Computed values

formula; symmetry; method; remark; result; experimental value
(100)-oriented Ra5N3 surface; C2/m; DFT-r2SCAN; on (100), C nearest to N, H to N and Ra; "barrier to splitting gaseous CH4 in r2SCAN 0.51 eV; transition-state energy for splitting CH4 in r2SCAN 0.51 eV"; -
SiC; P63/mmc; DFT-r2SCAN; -; "density 3.16 g/cm³; cohesive energy 6.29 eV/atom"; SiC (phase not stated): density = 3.2 g/cm³ (fibre), cohesive energy = 295 kcal/mol